Computed values

Q: What does r2SCAN meta-GGA give for Sm₂MgSiO₆ (space group P2₁/c)?
A: The ε_∞ (r2SCAN) is 4.05.

Q: What does r2SCAN meta-GGA give for Y₂Mo₃O₁₂ (space group C2/c)?
A: The ε_∞ (r2SCAN) is 4.08.

Task: estimate the r2SCAN meta-GGA result for ZnAlMoO4 (space group P-4m2).
Answer: ε_∞ (r2SCAN) 4.86

Task: estimate the r2SCAN meta-GGA result for BaGeF₆ (space group R3̄m).
Answer: ε_∞ (r2SCAN) 2.25

Task: estimate the r2SCAN meta-GGA result for AgZn3GaS5 (space group P1).
Answer: ε_∞ (r2SCAN) 5.70

Q: What does r2SCAN meta-GGA give for α-Bi₂Ti₄O₁₁?
A: The ε_∞ (r2SCAN) is 6.08.

Task: estimate the r2SCAN meta-GGA result for Ba₈Bi₃AsSe₂ (space group P1).
Answer: ε_∞ (r2SCAN) 8.61

Task: estimate the r2SCAN meta-GGA result for RbTm₅TeS₇ (space group Cm).
Answer: ε_∞ (r2SCAN) 5.45

Task: estimate the r2SCAN meta-GGA result for Cs₂NaAcH₆ (space group Fm3̄m).
Answer: ε_∞ (r2SCAN) 3.22

Q: What does r2SCAN meta-GGA give for Zr₆O₁₁ (space group Pmm2)?
A: The ε_∞ (r2SCAN) is 6.63.

Task: estimate the r2SCAN meta-GGA result for KLiBaCaH6 (space group F-43m).
Answer: ε_∞ (r2SCAN) 3.64

Task: estimate the r2SCAN meta-GGA result for KGaO₂ (space group Pbca).
Answer: ε_∞ (r2SCAN) 2.95